DFT results

[DFT-HSE06] AlB2-type vanadium diboride (space group P6/mmm) (remark: not checked against measurements; this method has a lower state, which isn't used): (ρ₀λ)_a, constant mean free path = 8.60 ×10⁻¹⁶ Ω m², (ρ₀λ)_c, constant mean free path = 6.20 ×10⁻¹⁶ Ω m², product of bulk resistivity and electron mean free path, averaged over current directions, with constant mean free path = 7.62 ×10⁻¹⁶ Ω m²
[PBE0-D3(BJ)/SMD//B3LYP-D4] breaking of the Si-O bond in a cluster model of SiO2, Si(OSiH3)2Cl-OSiH3, on reaction with HF2⁻ in the aqueous phase, with 3 extra explicit water molecules and 1 M etchant, via an associative route (remark: this method missed its lab check; in ωB97M-V/SMD it lies below a neighboring minimum, so is no barrier from that side): Gibbs free energy of the second transition state (H transfer) relative to the separated reactants at 25 °C = 36.2 kJ/mol